Computed values

We ran HSE06 on S migration by the interstitial mechanism in ZnSe [F-43m] (zinc-blende, charge 0) and found that its migration barrier (in all three dimensions) is 0.35 eV.
When a F dopant on a Se site (F_Se) in tetragonal Cd4Te2SeS [No. 121] is calculated with DD-RSH-CAM (remark: further charges may be stable), the transition level above valence band (+1/-1) is 1.67 eV and the transition level below conduction band (+1/-1) is 0.09 eV.
We ran r2SCAN+rVV10 with HSE06 band edges on O on As's site in Sr3AlAs3 [Cmce] (site 8f at 0 0.21 0.4, in the growth that favours it most) and found that its formation energy with Fermi level at valence band top (charge +1) is 0.28 eV and its formation energy with Fermi level at valence band top (charge -1) is 2.93 eV.
We ran HSE06 on an As–vacancy defect pair (As_Si–V_Si) in 4H-carborundum (remark: As_Si–v_Si can rearrange into a lower defect) and found that its net spin moment (charge -2) is 1 μB and its net spin moment (charge -3) is 0 μB.
When interstitial H in Bi2Te3 [C2/m] (in the growth that favours it most) is calculated with r2SCAN+rVV10 with HSE06 band edges, the formation energy with Fermi level in mid gap is 1.11 eV.
We ran r2SCAN with HSE06 band edges on Se on Ga's site in β-Ga2Se3 [Cc] (site 4a at 0.03 0.25 0.5) and found that its zero phonon line (electron capture at charge 0) is 1.30 eV, its relaxation energy (electron capture at charge 0) is 0.43 eV, its mean phonon energy (electron capture at charge 0) is 22 meV, its lower bound on the Huang Rhys factor (electron capture at charge 0) is 19.6, its classical barrier to nonradiative capture (electron capture at charge 0) is 0.43 eV and its emission peak if radiative (electron capture at charge 0) is 0.86 eV.
When the (110) surface plane of orthorhombic magnesium silicon nitride (MgN termination above Mg) is calculated with r²SCAN, the surface energy is 2.63 J/m2.
We ran r2SCAN with HSE06 band edges on a La dopant on a Ca site (La_Ca) in orthorhombic CaPdP2O7 [No. 74] (in the growth that favours it most) (remark: further charges may be stable) and found that its formation energy with Fermi level in mid gap is 0.98 eV.
When the (010) surface of K3DyAs2S8 [C2/c] (ending in K (out of KS2) over half a plane of K, 2 S (out of KS2) and 2 As, from the bulk band edges) is calculated with HSE06 (remark: 4f levels left out), the electron affinity is 2.33 eV.
When B on Ga's site next to Zn on Ga's site in wurtzite GaN [P63mc] is calculated with HSE06 (remark: shallow levels aren't counted), the highest stable charge is 0 e and the lowest stable charge is -1 e.
We ran r2SCAN+rVV10 on monoclinic C8H7Co2O6P [No. 9] and found that its calculated band gap is 1.41 eV.
When a substitutionally disordered alloy of Mo0.75Sn0.25Ni3 [No. 59] is calculated with r²SCAN, the volume is 11.8 Å³/atom.
When monoclinic AgMg3Cl8 [No. 12] is calculated with r2SCAN+rVV10, the exfoliation energy is 11.9 meV/Å², the exfoliation energy is 46 meV/atom, the layer ionisation energy is 7.49 eV and the layer electron affinity is 6.99 eV.
When the Ba vacancy (V_Ba) in B8 baria is calculated with r2SCAN with HSE06 band edges, the unpaired electrons (charge 0) is 0.00, the unpaired electrons (charge -1) is 1 and the unpaired electrons (charge -2) is 0.00.
We ran r²SCAN on a neutral Zr vacancy in ZrNiH3 [Cmcm] (Zr-rich) and found that its unrelaxed formation energy is 3.94 eV.
We ran r2SCAN with HSE06 band edges on a F dopant on a Se site (F_Se) in orthorhombic copper selenophosphate [No. 31] (site 2a at 0 0.82 0.14, in the growth that favours it most) and found that its formation energy with Fermi level at valence band top (charge -1) is 1.84 eV.
When the (101) surface plane of tetragonal InGaBi2 [No. 122] (a half-occupied layer of Bi termination above In) is calculated with r2SCAN+rVV10, the tensile surface stress averaged over directions is 0.9 N/m.
We ran r²SCAN on the (101) surface of Sc2BC2 [I4/mmm] (ending in Sc over C) and found that its surface energy is 2.41 J/m2.
When tetragonal Li2DyZrF8 [No. 82] is calculated with r²SCAN (remark: 4f levels left out), the calculated least direct gap is 1.39 eV.
When Al on Ga's site in GaAl3As4 [P-43m] (in the growth that favours it most) is calculated with r2SCAN with HSE06 band edges, the formation energy with Fermi level in mid gap is -0.01 eV.
When the neutral O vacancy (V_O) in orthorhombic magnesium selenite [No. 62] (site 4c at 0.07 0.25 0.82, O-rich) is calculated with r²SCAN, the defect formation energy is 3.22 eV.
When the (001) surface plane of orthorhombic AgCuPO4 [No. 61] (Cu termination above 2 O, from the bulk band edges) is calculated with r²SCAN, the electron affinity is 5.71 eV.
When a N-on-Si antisite defect (N_Si) in wurtzite-derived beryllium silicon nitride is calculated with HSE06, the transition level above valence band (+1/0) is 2.80 eV, the transition level below conduction band (+1/0) is 3.70 eV, the transition level above valence band (0/-1) is 3.40 eV, the transition level below conduction band (0/-1) is 3.11 eV, the transition level above valence band (-1/-2) is 4.61 eV and the transition level below conduction band (-1/-2) is 1.89 eV.
We ran r2SCAN+rVV10 on the (021) surface of CsSmMnSe3 [Cmcm] (ending in half a plane of Sm over Se) and found that its surface energy is 0.66 J/m2.